- B2H6 on trimethylsilylated α-cristobalite SiO2(101) (2.4 OSiMe3 and 2.4 OH per nm²), coverage 0.61 per nm², intact: r2SCAN+rVV10 (remark: one of several forms of this termination) Bader net charge on the adsorbed molecule or its fragments 0.01 e, adsorbate-induced shift of the vacuum level 0.06 eV
- Al(C2H5)Cl adsorbed on the (100) facet of RuAl with Al as the terminating layer: r2SCAN+rVV10//rev-vdW-DF2 (remark: the same calculation in rev-vdW-DF2 missed its lab check) formation energy taking Al(s), CH4(g), HCl(g) and H2(g) as the reference states -0.49 eV